LiRhSiTi (space group F-43m) by PBEsol => B0 167 GPa
Ag2HgSnSTe3 (space group Cm), at 6 GPa by LDA => theoretical electronic band gap 0.18 eV
rock-salt indium monotelluride by PBEsol (remark: without LO-TO splitting) => top zone-centre optical mode 90 1/cm
Ga₂STe₂ (space group Imm2) by r2SCAN (remark: without LO-TO splitting) => top zone-centre optical mode 371 1/cm
Sc2GeTe (space group P63/mmc) by revTPSS => enthalpy of formation -1.14 eV/atom
WC-type HfS (space group P-6m2) by r2SCAN => theoretical electronic band gap 0.00 eV
Al₄SbSn (space group P4/mmm) by revTPSS => D(E) averaged from about 0.2 eV below to about 0.2 eV above EF 0.460 states/eV per atom
AgScSn₂ (space group P4/mmm) by PBEsol (remark: without LO-TO splitting) => top zone-centre optical mode 223 1/cm
MgZn4O5 (space group I-4) by PBEsol => hole effective mass (harmonic mean over directions) 0.572 mₑ, polycrystalline shear modulus in the Voigt-Reuss-Hill approximation 40.47 GPa, E_Hill 110.7 GPa, elastic modulus C11 181.7 GPa, elastic modulus C12 109.5 GPa
BaSr2NiO4 (space group C2/c), at 2.5 GPa by PBEsol => softest optical mode frequency at q = 0 (negative if unstable) 77.54 1/cm
GeHf₂N₄ (space group I-42d), +2.4% [001] uniaxial strain, lateral dimensions fixed by PBEsol => static dielectric constant 30.6
WVC2 (space group P31m) by r2SCAN => V/N 10.5 Å3/atom
CsKCd2As2 (space group P4mm) by HSE06 => theoretical electronic band gap 0.79 eV
Ta3W (space group Cmcm) by MS-B86bl => V/N 17.2 Å3/atom
C₃Lu₄ (space group I-43d), using the Sc₄C₃ cell parameters by SevenNet-l3i5 (machine-learned potential) (remark: without LO-TO splitting) => top zone-centre optical mode 592 1/cm
GeSi₃TaW (space group Amm2) by PET-MAD-S 1.6 (machine-learned potential) => polycrystalline shear modulus in the Voigt-Reuss-Hill approximation 144.6 GPa, E_Hill 336.7 GPa, Poisson's ratio (Hill) 0.164, polycrystalline P-wave velocity 5.958 km/s, transverse elastic wave velocity in the polycrystal 3.777 km/s, ΘD (elastic) 510.2 K